Simulation summary

crystal, symmetry, case, method, remark, result, measured
Fe2LuO4, R-3m, without spin polarization, GGA-PBE, doubtful: it includes the strain energy of another functional's geometry, energy difference E − E(FM start) 1197 meV per Fe atom, -
PtTe, Fm-3m, -, optB86b-vdW, doubtful: it includes the strain energy of another functional's geometry, enthalpy of formation -0.2 eV atom⁻¹, -
C2GeSn3, P3m1, 2 GPa, rVV10, -, V/N 20 Å³/atom, -
CuHfZr, I4mm, -, GGA-PBE, -, DOS near E_F (about ±0.2 eV) 0.544 states/eV per atom; mean Fermi velocity ⟨v_F⟩ 3.923 10⁵ m/s, -
O2PbSTi, P4/mmm, -, GGA-PBE, -, V/N 16 Å³/atom, -
orthorhombic yttrium nickelate perovskite, -, -, r²SCAN, -, highest spin magnetic moment among all atomic sites 0.961 μB, "YNiO3 (phase not stated): ordered moment 0.7 μB (for Ni, Ni4+ site, contracted octahedra, neutron diffraction)"
GaInSeTe, Ima2, -, SCAN, -, calculated energy gap 0.7 eV, -
MgCr2O4, Cmc21, +1% uniaxial strain along [001], DFT-LDA, doubtful, electron effective mass 3.16 m_0, -
cubic PbTiO3, Pm-3m, -, WC, -, reciprocal of the direction-averaged inverse hole effective mass 0.423 m_0, -
anatase (titania), -, "biaxial ε_∥ = -1.6%, (100) plane", CHGNet 0.3.0 (machine-learned potential), -, total energy per atom referenced to zero strain 3.925 meV per atom; average in-plane stress (tensile positive) -3.589 GPa, -
GaInN5Sc3, I4mm, uniaxial strain ε = +1% along [001], SevenNet-0 (machine-learned potential), -, total energy per atom referenced to zero strain 0.934 meV per atom; σ_uniaxial (tensile > 0) 2.600 GPa, -
Cu2S4TiZn, I-42m, -, PET-OMAD-S (machine-learned potential), -, bulk modulus B 86 GPa, -
clausthalite (lead(II) selenide), -, "biaxial ε_∥ = -1.6%, (001) plane", PW91, -, calculated E_g (direct) 0.294 eV, "unstrained PbSe (rocksalt, Fm-3m): smallest direct gap 0.29 eV (300 K, direct)"
Hf2O8TiZr, Amm2, -, SevenNet-l3i5 (machine-learned potential), -, enthalpy of formation -3.3 eV atom⁻¹, -
O4TiW, Cmmm, "biaxial ε_∥ = +1.5%, (001) plane", PET-OMAD-S (machine-learned potential), -, V/N 11 Å³/atom, -
BClHfN2, I-4m2, -, GGA-PBEsol, without LO-TO splitting, highest phonon wavenumber at q = 0 (without LO–TO splitting) 1648 1/cm, -
Pd3PtSi4, Amm2, -, MACE-MPA-0 (machine-learned potential), -, lowest zone-center optical phonon frequency (negative if imaginary) 82.01 1/cm, -
Al2As2Li3, C2/m, -, GGA-PBEsol, -, ρ 2.647 g/cm³; mean nearest-neighbour distance 2.520 Å; a-axis length 15.32 Å; unit-cell edge length b 3.785 Å; c 4.972 Å; β (conventional cell) 102.2 deg, -
Ge2PdPt3Si2, Pm, -, MACE-MPA-0 (machine-learned potential), -, enthalpy of formation -0.6 eV atom⁻¹, -
La2MnAlO6, P4/mmm, -, GGA-PBE, doubtful: it includes the strain energy of another functional's geometry, enthalpy of formation -2.9 eV atom⁻¹, -
bismuth antimonide, P21/m, uniaxial strain ε = -2% along [001], GGA-PBE, doubtful, total energy per atom referenced to zero strain 3.480 meV per atom, -
tungstic oxide, P21/c, -, GGA-PBEsol, doubtful, mean nearest-neighbour distance 1.791 Å, -
AgKNa2O2, I4mm, -, r2SCAN+D4, without LO-TO splitting, highest phonon wavenumber at q = 0 (without LO–TO splitting) 539 1/cm, -
cadmium(II) bromide, -, 2D sheet, PBEsol+D3, -, calculated E_g (direct) 3.574 eV, -